First-principles data

We ran GAM on Ti3NbPdPt (I4/mmm) (remark: doubtful: the cell and its end members may not have kept one structure) and found that its mixing enthalpy with respect to P4/mmm Ti3NbPd2 and P4/mmm Ti3NbPt2 is -10.51 meV/atom.